At the r²SCAN+rVV10//rev-vdW-DF2 level, the elementary step CHCHCHC* + * → CCHCHC* + H* on Mo(110) (remark: the same calculation in rev-vdW-DF2 missed its lab check) shows an activation barrier from the adsorbed reactant of 0.66 eV.
According to optB88-vdW//rev-vdW-DF2, N–O bond scission of NO* to N* + O* over Rh(111) (remark: the same calculation in rev-vdW-DF2 missed its lab check) has an activation barrier from the adsorbed reactant of 1.49 eV.
According to r²SCAN+rVV10//rev-vdW-DF2, the reaction Ru(acac)(CO)2* → Ru(CO)2* + acac* on Ru(10-11) (acac: acetylacetonate) (remark: the same calculation in rev-vdW-DF2 missed its lab check) has an activation barrier from the adsorbed reactant of 1.29 eV.
At the optB88-vdW//rev-vdW-DF2 level, the reaction Si(CH3)(N(C(CH3)(NCH3))(CH3))* → Me-amd* + SiCH3* on Ir(111) (Me-amd: N,N'-dimethylacetamidinate) (remark: the same calculation in rev-vdW-DF2 missed its lab check) shows an activation barrier from the adsorbed reactant of 0.22 eV.